Simulation summary

formula & symmetry & case & functional & remark & result \\
\hline
Cu2ZnSnSe4 & I-42m & Pd substituting for Cu, 1 in 8 & PBEsol+DMFT & - & largest long-lived d-shell local moment in the paramagnetic state 0.020 Bohr magnetons; max. d-shell μ$_{inst}$ 0.445 Bohr magnetons \\
Ti$_6$CO$_2$ & Pnnm, orthorhombic & - & PBEsol+DMFT & - & largest long-lived d-shell local moment in the paramagnetic state 0.141 Bohr magnetons; max. d-shell μ$_{inst}$ 1.591 Bohr magnetons; mass enhancement factor 1.199 \\
ScAgV2O7 & C2 & Mo substituting for V, 1 in 6 & PBEsol+DMFT & - & largest long-lived d-shell local moment in the paramagnetic state 0.768 Bohr magnetons; max. d-shell μ$_{inst}$ 1.636 Bohr magnetons \\
ZrCo2Ni4 & I4/mmm & (101) surface, 11.0 Å film & PBEsol+DMFT & - & largest long-lived d-shell local moment in the paramagnetic state 1.071 Bohr magnetons; max. d-shell μ$_{inst}$ 1.685 Bohr magnetons; mass enhancement factor 2.166 \\
SrMgCuF8 & Cm & - & PBEsol+DMFT & - & largest long-lived d-shell local moment in the paramagnetic state 0.923 Bohr magnetons; max. d-shell μ$_{inst}$ 1.302 Bohr magnetons \\
LaNbPO & P4/nmm & - & PBEsol+DMFT & - & largest long-lived d-shell local moment in the paramagnetic state 0.166 Bohr magnetons; max. d-shell μ$_{inst}$ 1.721 Bohr magnetons; mass enhancement factor 1.139 \\
tetragonal germanium dioxide & - & Cu at the Ge position, substitution level 1/8 & PBEsol+DMFT & - & largest long-lived d-shell local moment in the paramagnetic state 0.172 Bohr magnetons; max. d-shell μ$_{inst}$ 0.950 Bohr magnetons \\
FeRh$_4$ZnIn$_2$ & P4/mmm, tetragonal & Sn at the In position (site 1 of 2), doped with 25% tin & PBEsol+DMFT & - & largest long-lived d-shell local moment in the paramagnetic state 3.028 Bohr magnetons; max. d-shell μ$_{inst}$ 3.141 Bohr magnetons \\
C38-type manganese aluminum germanide & - & Cu at the Mn position, substitution level 1/8 & PBEsol+DMFT & - & largest long-lived d-shell local moment in the paramagnetic state 2.269 Bohr magnetons; max. d-shell μ$_{inst}$ 2.774 Bohr magnetons \\
Y3RuO7 & C2221 & - & PBEsol+DMFT & not the ground state & largest long-lived d-shell local moment in the paramagnetic state 2.408 Bohr magnetons; max. d-shell μ$_{inst}$ 2.715 Bohr magnetons \\
yttrium orthovanadate & I4$_1$/amd, tetragonal & C at the O position, substitution level 1/24 & PBEsol+DMFT & - & largest long-lived d-shell local moment in the paramagnetic state 0.244 Bohr magnetons; max. d-shell μ$_{inst}$ 1.527 Bohr magnetons \\
Mg$_2$TiAu$_3$ & P4/mmm, tetragonal & - & PBEsol+DMFT & - & largest long-lived d-shell local moment in the paramagnetic state 0.648 Bohr magnetons; max. d-shell μ$_{inst}$ 1.751 Bohr magnetons; mass enhancement factor 1.516 \\